According to r2SCAN, RuMoTi₂Sr₄O₁₂ (I4/mmm) has an alloy formation enthalpy from the P4/mmm parent compounds Sr$_{2}$TiRuO$_{6}$ and Sr$_{2}$TiMoO$_{6}$ of -52.08 meV atom⁻¹.